{"compound": "Co15Ge2Si3", "space_group": "I4/mmm", "method": "r2SCAN", "maximum magnetic moment on an individual atom [μB]": 1.96, "μ_0M_s [T]": 1.15, "Fermi-level spin polarization magnitude [%]": 44, "ferromagnetic stabilization energy relative to the lowest competing magnetic order [meV per magnetic atom]": 59}